Simulation summary

When orthorhombic Cu₅K₂Te₅ (space group Cmcm) (r2SCAN-optimized geometry with lattice parameters a < b < c) is calculated with LAK (remark: without dispersion, so weakly bound layers or chains may lie too far apart), the ballistic conductance per unit area across the (001) plane is 0.0537 ×10¹⁵ S/m², the ballistic conductance per unit area across the (100) plane is 0.275 ×10¹⁵ S/m², the ballistic conductance per unit area across the (010) plane is 0.0163 ×10¹⁵ S/m², the ballistic conductance per unit area across the (110) plane is 0.267 ×10¹⁵ S/m², the ballistic conductance per unit area across the (101) plane is 0.270 ×10¹⁵ S/m² and the ballistic conductance per unit area across the (011) plane is 0.0379 ×10¹⁵ S/m².
When tetragonal CuLuSb₂ (space group P4/nmm) (r2SCAN lattice parameters and atomic positions) is calculated with r2SCAN with spin–orbit coupling, the ballistic conductance per unit area across the (001) plane is 0.206 ×10¹⁵ S/m², the ballistic conductance per unit area across the (100) plane is 0.463 ×10¹⁵ S/m², the ballistic conductance per unit area across the (110) plane is 0.408 ×10¹⁵ S/m², the ballistic conductance per unit area across the (101) plane is 0.434 ×10¹⁵ S/m² and the ballistic conductance per unit area across the (111) plane is 0.396 ×10¹⁵ S/m².
We ran HSE on tetragonal Ru₄LaB₄ (space group P4₂/n) (r2SCAN lattice parameters and atomic positions) and found that its ballistic conductance per unit area across the (001) plane is 0.456 ×10¹⁵ S/m², its ballistic conductance per unit area across the (100) plane is 0.333 ×10¹⁵ S/m², its ballistic conductance per unit area across the (110) plane is 0.350 ×10¹⁵ S/m², its ballistic conductance per unit area across the (101) plane is 0.438 ×10¹⁵ S/m² and its ballistic conductance per unit area across the (111) plane is 0.424 ×10¹⁵ S/m².
We ran LAK on tetragonal Ni₂La₃B₂N₃ (space group I4/mmm) (r2SCAN lattice parameters and atomic positions) and found that its ballistic conductance per unit area across the (001) plane is 0.286 ×10¹⁵ S/m², its ballistic conductance per unit area across the (100) plane is 0.595 ×10¹⁵ S/m², its ballistic conductance per unit area across the (110) plane is 0.581 ×10¹⁵ S/m², its ballistic conductance per unit area across the (101) plane is 0.587 ×10¹⁵ S/m² and its ballistic conductance per unit area across the (111) plane is 0.577 ×10¹⁵ S/m².
We ran HSE on orthorhombic RhGe (r2SCAN-relaxed structure, b < a < c) and found that its ballistic conductance per unit area across the (111) plane is 0.656 ×10¹⁵ S/m².
When hexagonal Ga₂Rh₃La (space group P6/mmm) (r2SCAN lattice parameters and atomic positions) is calculated with GGA-PBEsol, the ballistic conductance per unit area across the (0001) plane is 0.952 ×10¹⁵ S/m², the ballistic conductance per unit area across the (10-10) plane is 0.387 ×10¹⁵ S/m², the ballistic conductance per unit area across the (11-20) plane is 0.383 ×10¹⁵ S/m² and the ballistic conductance per unit area across the (10-11) plane is 0.846 ×10¹⁵ S/m².
We ran HSE on orthorhombic PdY (space group Cmcm) (remark: not checked against measurements) and found that its ballistic conductance per unit area across the (111) plane is 0.659 ×10¹⁵ S/m² and its ballistic conductance per area, mean over all planes is 0.593 ×10¹⁵ S/m².
When hexagonal OsTiP (space group P-62m) (r2SCAN lattice parameters and atomic positions) is calculated with r2SCAN with spin–orbit coupling, the ballistic conductance per unit area across the (0001) plane is 0.638 ×10¹⁵ S/m², the ballistic conductance per unit area across the (10-10) plane is 0.276 ×10¹⁵ S/m², the ballistic conductance per unit area across the (11-20) plane is 0.269 ×10¹⁵ S/m² and the ballistic conductance per unit area across the (10-11) plane is 0.551 ×10¹⁵ S/m².
When SrIr2B2 (space group Fddd) (r2SCAN structure, axes a < b < c) is calculated with r2SCAN with spin–orbit coupling, the ballistic conductance per unit area across the (111) plane is 0.176 ×10¹⁵ S/m².
When hexagonal Tl₂Pt₃ (space group P6₃/mmc) (r2SCAN lattice parameters and atomic positions) is calculated with r2SCAN with spin–orbit coupling, the ballistic conductance per unit area across the (0001) plane is 0.0632 ×10¹⁵ S/m², the ballistic conductance per unit area across the (10-10) plane is 0.0676 ×10¹⁵ S/m², the ballistic conductance per unit area across the (11-20) plane is 0.0694 ×10¹⁵ S/m² and the ballistic conductance per unit area across the (10-11) plane is 0.0731 ×10¹⁵ S/m².
When hexagonal Zn₅Y (space group P6/mmm) (r2SCAN lattice parameters and atomic positions) is calculated with r2SCAN with spin–orbit coupling, the ballistic conductance per unit area across the (0001) plane is 0.506 ×10¹⁵ S/m², the ballistic conductance per unit area across the (10-10) plane is 0.495 ×10¹⁵ S/m², the ballistic conductance per unit area across the (11-20) plane is 0.515 ×10¹⁵ S/m² and the ballistic conductance per unit area across the (10-11) plane is 0.560 ×10¹⁵ S/m².
When L12 Pt₃Ti (space group Pm-3m) (r2SCAN lattice parameters and atomic positions) is calculated with HSE, the ballistic conductance per unit area across the (001) plane is 0.143 ×10¹⁵ S/m², the ballistic conductance per unit area across the (110) plane is 0.151 ×10¹⁵ S/m² and the ballistic conductance per unit area across the (111) plane is 0.152 ×10¹⁵ S/m².